Within r2SCAN+rVV10, ZnPtS2 [P-4m2] is found to have a calculated minimum direct energy gap of 0.95 eV.
Ag4(SeO3)Se [P213] was studied in hybrid DFT (HSE06), where its calculated minimum direct energy gap equals 1.31 eV, its ρ equals 6.40 g/cm³ and its energy relative to competing phases equals 12 meV/atom.